Simulation summary

## SiO2/4H-SiC(11-20) interface with one nearby Si atom replaced by C, a-SiO2 side, 2.1 Å from interface 2, site with 4 O nearest neighbors
r²SCAN results
remark: one site in one model; the same calculation in HSE06 missed its lab check
transition level above valence band of 4H-SiC (+1/0): 0.70 eV